r2SCAN-D4//ωB97X-D3(BJ) run on gas-phase dissociative ionization e⁻ + Sn(OEt) → Sn + OEt⁺ (rearranged) + 2 e⁻ (remark: not checked against measurements; an atom's spin-orbit lowering may be too small) finished: thermochemical threshold energy at 0 K = 9.48 eV
r2SCAN+rVV10 run on EtSH adsorbed on Ge(100)-(2×1), with one H on each dimer atom, not dissociated, surface concentration 0.78E14 cm-2 finished: deformation energy of the surface = 0.01 eV, deformation energy of the adsorbate = 0.00 eV, interaction energy of the deformed adsorbate and surface = -0.32 eV, nonlocal dispersion term of the adsorption energy = -0.22 eV